Computed values

## Ti4AlC3 (P63/mmc)
r2SCAN results
ρ: 4.39 g/cm3
cohesive energy per atom: 6.55 eV per atom
N(EF): 0.233 per eV per atom

## Sn2TeSe3 (R-3m)
r²SCAN+rVV10 results
ρ: 5.87 g/cm3
energy relative to the most stable decomposition products: 33 meV atom⁻¹
cohesive energy per atom: 3.24 eV per atom

## orthorhombic PbF3 (Cmme)
r²SCAN+rVV10 results
ρ: 7.70 g/cm3
energy relative to the most stable decomposition products: 9 meV atom⁻¹
cohesive energy per atom: 3.79 eV per atom

## orthorhombic Sn2Ge9Si4 (C2221)
r²SCAN+rVV10 results
ρ: 4.71 g/cm3
energy relative to the most stable decomposition products: 48 meV atom⁻¹
cohesive energy per atom: 4.13 eV per atom

## trigonal Hf2Pt2N (P-3m1)
r2SCAN results
ρ: 15.96 g/cm3
energy relative to the most stable decomposition products: 334 meV atom⁻¹
cohesive energy per atom: 6.91 eV per atom
N(EF): 0.51 per eV per atom

## Li2MgNi (P4mm)
r2SCAN results
ρ: 2.52 g/cm3
cohesive energy per atom: 2.35 eV per atom
N(EF): 0.373 per eV per atom

## monoclinic SrZn15S16 (Pm)
PBEsol results
ρ: 4.11 g/cm3
energy relative to the most stable decomposition products: 36 meV atom⁻¹

## trigonal K4Y5Bi4Se2 (P-3m1), without spin polarization
r²SCAN+rVV10 results
ρ: 4.63 g/cm3
cohesive energy per atom: 3.86 eV per atom
N(EF): 0.243 per eV per atom